## Ca4MgAu in F-43m, Ag substituting for Mg, 1 in 4
r²SCAN results
density of states within about 0.4 eV of the Fermi energy: 0.846 states/eV per atom

## BaLa2Se3 in P-3m1, Ba_La[0] defect, 24-atom simulation cell
r²SCAN results
density of states within about 0.4 eV of the Fermi energy: 0.408 states/eV per atom

## Ge3C2 in I-4m2
GGA-PBEsol results
density of states within about 0.4 eV of the Fermi energy: 0.159 states/eV per atom

## Ca2Pt4Ga3Al in P-4m2
r²SCAN results
density of states within about 0.4 eV of the Fermi energy: 0.395 states/eV per atom

## Ti3S in Cmcm, Cl_S defect, 1 out of 6
N12 results
density of states within about 0.4 eV of the Fermi energy: 0.895 states/eV per atom

## MgIrZn2O6 in R3
r²SCAN results
density of states within about 0.4 eV of the Fermi energy: 0.545 states/eV per atom

## Hf3MoN4 in C2/m
SOGGA results
density of states within about 0.4 eV of the Fermi energy: 0.411 states/eV per atom

## Y2Pd6P3 in P31m, P_i[0] defect, 33-atom simulation cell
SCAN results
density of states within about 0.4 eV of the Fermi energy: 0.389 states/eV per atom

## Al5N4As in Cm, Sn_Al defect (next to 4 N), 1 out of 15
HSE results
density of states within about 0.4 eV of the Fermi energy: 0.050 states/eV per atom

## CrFe2AlC in P4/mmm, Os_Fe defect, 1 out of 12
HSE results
remark: doubtful: the cell isn't fully relaxed
density of states within about 0.4 eV of the Fermi energy: 0.278 states/eV per atom
degree of spin polarisation around E_F: -14.01 %
total spin magnetic moment of the cell: 41.97 μ_B
maximum local spin moment: 2.826 μ_B

## CaPdIn4 in Cmcm
r²SCAN results
density of states within about 0.4 eV of the Fermi energy: 0.342 states/eV per atom

## La3In2 in Immm
rMS-RPBEl results
density of states within about 0.4 eV of the Fermi energy: 0.870 states/eV per atom